DFT results

crystal	symmetry	method	formation energy per atom [eV atom⁻¹]
Cu3 Ni1 Pt3 Sn1	Amm2	DFT-PBEsol	-0.19